{"formula": "alpha-alumina", "sg": "R-3c", "case": "La-C pair (La_Al–C_O), q = -1, S = 1/2, approximately C1 symmetry", "xc": "DD-PBE0 on HSE06 geometries", "net spin on all the Al atoms [electrons]": 0.03, "net spin on all the C atoms [electrons]": 0.75, "net spin on all the La atoms [electrons]": 0.09, "net spin on all the O atoms [electrons]": 0.13}